Calculated properties

According to DFT (r2SCAN), a Si substitutional on Ga in wurtzite gallium nitride [P63mc] (charge +1, atom: Ga with 4 N at 1.94 to 2.01 Å, 3.2 Å from the defect) has a Bader charge of Ga (ground state) of 1.62 e and a change in the Bader charge of Ga (from the perfect crystal) of 0.01 e.

According to DFT (r2SCAN), the Si-H pair (Si(Ga)–H(i)) in beta-gallium(III) oxide [C2/m] (charge 0, on the Ga site with 4 O at 1.84 to 1.87 Å, atom: Ga with 1 H at 1.74 Å and 4 O at 1.86 to 1.93 Å, 1.7 Å from the defect) has a Bader charge of Ga (ground state) of 1.89 e and a change in the Bader charge of Ga (from the perfect crystal) of -0.02 e.

At the DFT (r2SCAN) level, the Ga self-interstitial in IGZO [P2/m] (Ga and Zn ordered in rows, charge +1, on the In site with 6 O at 2.15 to 2.21 Å, atom: Ga with 4 O at 1.91 to 1.99 Å and 1 In at 2.39 Å, part of the defect) (remark: metastable, as the same atoms form a lower defect) shows a Bader charge of Ga (ground state) of 1.45 e and a change in the Bader charge of Ga (from the perfect crystal) of -0.48 e.